DFT-PBEsol predicts that Co<sub>2</sub>Ge (space group Pnma, No. 62) has a near-Fermi-level density of states (DOS, window half-width ≈ 0.4 eV) of 1.066 states/eV per atom, a spin polarization ratio near the Fermi energy of -15.94 % and a maximum local spin moment of 0.494 μ_B. vdW-DF-cx gives Si on the In site (next to 3 P and 1 Sb) in In<sub>4</sub>PAsSb<sub>2</sub> (space group R3m, No. 160) (under -0.5% of biaxial strain in the (0001) plane, 6.25% Si) a near-Fermi-level density of states (DOS, window half-width ≈ 0.4 eV) of 0.112 states/eV per atom.